Calculated properties

compound  case  functional  remark  result
free-standing (011) slab of monoclinic (P21/c) ZrO2 with 8 cation layers  in-plane lattice relaxed, with areas as cut, bare  r²SCAN+rVV10  not checked against measurements  spacing between cation layers 1 and 2 (counted from the surface, mean of both faces) 1.301 Å; spacing between cation layers 2 and 3 (counted from the surface, mean of both faces) 2.260 Å; spacing between cation layers 3 and 4 (counted from the surface, mean of both faces) 1.513 Å; spacing between cation layers 4 and 5 (counted from the surface, mean of both faces) 2.178 Å
substrate-free Hf0.5Zr0.5O2 film 3 cation layers thick, cut parallel to the (101) plane of the tetragonal P42/nmc crystal  indexed on a 3.6 × 3.6 × 5.2 Å cell, Hf and Zr in alternate planes, with 4 × (O replaced by 2 F) on each face per 45 Å² cell  r²SCAN+rVV10  not checked against measurements; the film left that phase as it relaxed, and what it became depends on the search; the phase may yet survive in DFT  spacing between cation layers 1 and 2 (counted from the face with the higher vacuum level) 3.095 Å; spacing between cation layers 2 and 3 (counted from the face with the higher vacuum level) 3.133 Å
freestanding HfO2 membrane with (110) faces and 8 cation layers, derived from the polar oIII polymorph (Pca2_1)  polar axis c, with 2 × (O replaced by 2 F) on each face per 36 Å² cell  r²SCAN+rVV10  not checked against measurements  spacing between cation layers 1 and 2 (counted from the surface, mean of both faces) 1.627 Å; spacing between cation layers 2 and 3 (counted from the surface, mean of both faces) 2.019 Å; spacing between cation layers 3 and 4 (counted from the surface, mean of both faces) 1.605 Å; spacing between cation layers 4 and 5 (counted from the surface, mean of both faces) 2.028 Å